Computed values

## amorphous indium gallium zinc oxide with an atomic ratio of In:Ga:Zn = 1:4:1, Ga atom (bonded to 3 O and 1 H; to 4 O without the defect; 1.48 Å from the defect) at an O vacancy holding one H (charge -1; as H on metal; the missing O was bonded to 2 Ga and 1 Zn; nearest metals Ga at 1.5 Å, Ga at 1.5 Å, Zn at 2.1 Å, Zn at 3.5 Å and Zn at 3.6 Å)
HSE06 on r2SCAN geometries results
remark: such values missed their lab check; a learned potential made the glass; metals trap two of the electrons, and in HSE06 such forms are almost never as stable as charge +1
quadrupole coupling C_Q of ⁷¹Ga: 9.0 MHz

## amorphous Ga-Zn oxide (Ga:Zn = 2:1), Ga atom (bonded to 4 O; 3.71 Å from the defect) at an O vacancy (charge 0; the missing O was bonded to 3 Ga; nearest metals Ga at 1.3 Å, Ga at 1.8 Å, Ga at 2.9 Å, Zn at 3.4 Å and Ga at 3.5 Å)
HSE06 on r2SCAN geometries results
remark: such values missed their lab check; a learned potential made the glass; includes a lasting rearrangement of the glass
quadrupole coupling C_Q of ⁷¹Ga: -16.8 MHz

## Ga2O3 (amorphous), Ga atom (bonded to 5 O; 3.57 Å from the defect) at an O vacancy with one H 3.0 Å away (charge -1; as H on metal; the missing O was bonded to 3 Ga; the metals nearest to the vacant site are Ga at 1.5 Å, Ga at 1.8 Å, Ga at 2.3 Å, Ga at 3.2 Å and Ga at 3.5 Å)
LAK on r2SCAN geometries results
remark: such values missed their lab check; a learned potential made the glass; metals trap two of the electrons
quadrupole coupling C_Q of ⁷¹Ga: -10.6 MHz

## amorphous InGaO_x (In/Ga = 1/2), Ga atom (bonded to 4 O; to 5 O without the defect; 2.03 Å from the defect) at an O vacancy (charge +2; the missing O was bonded to 1 In and 2 Ga; nearest metals Ga at 2.0 Å, Ga at 2.1 Å, In at 2.2 Å, Ga at 3.3 Å and Ga at 3.5 Å)
HSE06 on r2SCAN geometries results
remark: such values missed their lab check; a learned potential made the glass
quadrupole coupling C_Q of ⁷¹Ga: -11.5 MHz

## amorphous GaZnO_x (Ga/Zn = 5/1), Ga atom (bonded to 6 O; 3.41 Å from the defect) at an O vacancy holding two H (charge 0; as two H on metals; the missing O was bonded to 3 Ga; nearest metals Ga at 1.7 Å, Ga at 1.9 Å, Ga at 2.3 Å, Ga at 3.3 Å and Ga at 3.4 Å)
r2SCAN results
remark: such values missed their lab check; a learned potential made the glass
quadrupole coupling C_Q of ⁷¹Ga: 26.6 MHz
field-gradient asymmetry η: 0.26

## amorphous GaZnO_x (Ga/Zn = 1/2), Ga atom (bonded to 4 O; 3.90 Å from the defect) at interstitial H (charge -1; as a hydroxyl; nearest metals Zn at 2.3 Å, Zn at 2.4 Å, Zn at 2.6 Å, Zn at 2.7 Å and Ga at 3.0 Å)
r2SCAN results
remark: such values missed their lab check; a learned potential made the glass; metals trap two of the electrons, and in HSE06 such forms are almost never as stable as charge +1; includes a lasting rearrangement of the glass
quadrupole coupling C_Q of ⁷¹Ga: -17.3 MHz
field-gradient asymmetry η: 0.70

## amorphous In-Ga-Zn oxide (In:Ga:Zn = 2:3:1), Ga atom (bonded to 4 O; 3.13 Å from the defect) at an O vacancy holding one H (charge +1; as H on metal; the missing O was bonded to 1 In, 2 Ga and 1 Zn; nearest metals Ga at 1.8 Å, Zn at 2.2 Å, In at 2.4 Å, Ga at 3.1 Å and Zn at 3.5 Å)
LAK on r2SCAN geometries results
remark: such values missed their lab check; a learned potential made the glass; includes a lasting rearrangement of the glass
quadrupole coupling C_Q of ⁷¹Ga: -23.8 MHz

## amorphous Ga-Zn oxide (Ga:Zn = 1:1), Ga atom (bonded to 4 O; 3.86 Å from the defect) at interstitial H (charge -1; as H on metal; nearest metals Zn at 1.7 Å, Ga at 1.8 Å, Zn at 3.1 Å, Zn at 3.2 Å and Ga at 3.2 Å)
LAK on r2SCAN geometries results
remark: such values missed their lab check; a learned potential made the glass; usually not the lowest form at this charge
quadrupole coupling C_Q of ⁷¹Ga: -24.2 MHz

## amorphous InGaO_x (In/Ga = 1/5), Ga atom (bonded to 4 O at 1.81 to 1.88 Å), pristine, quenched model 4
LAK on r2SCAN geometries results
remark: such values missed their lab check; a learned potential made the glass
quadrupole coupling C_Q of ⁷¹Ga: 23.0 MHz

## amorphous InGaO_x (In/Ga = 1/1), Ga atom (bonded to 4 O at 1.84 to 1.89 Å), pristine, quenched model 8
LAK on r2SCAN geometries results
remark: such values missed their lab check; a learned potential made the glass
quadrupole coupling C_Q of ⁷¹Ga: 19.3 MHz

## amorphous indium gallium zinc oxide with an atomic ratio of In:Ga:Zn = 2:1:3, Ga atom (bonded to 4 O; 2.97 Å from the defect) at an O vacancy holding one H (charge +1; as H on metal; the missing O was bonded to 2 In and 1 Ga; nearest metals In at 2.1 Å, In at 2.3 Å, Ga at 2.7 Å, Zn at 3.0 Å and Ga at 3.2 Å)
HSE06 on r2SCAN geometries results
remark: such values missed their lab check; a learned potential made the glass; includes a lasting rearrangement of the glass
quadrupole coupling C_Q of ⁷¹Ga: 10.8 MHz

## amorphous indium gallium zinc oxide with an atomic ratio of In:Ga:Zn = 5:1:3, Ga atom (bonded to 4 O at 1.81 to 1.89 Å) (the lower in coupling of 2 such), pristine, quenched model 5
LAK on r2SCAN geometries results
remark: such values missed their lab check; a learned potential made the glass
quadrupole coupling C_Q of ⁷¹Ga: -13.2 MHz

## amorphous GaZnO_x (Ga/Zn = 1/5), Ga atom (bonded to 4 O; 3.72 Å from the defect) at an O vacancy holding two H (charge 0; as two H on metals; the missing O was bonded to 1 Ga and 3 Zn; nearest metals Zn at 1.6 Å, Ga at 2.0 Å, Zn at 2.2 Å, Zn at 2.3 Å and Ga at 3.3 Å)
r2SCAN results
remark: such values missed their lab check; a learned potential made the glass
quadrupole coupling C_Q of ⁷¹Ga: -17.3 MHz
field-gradient asymmetry η: 0.07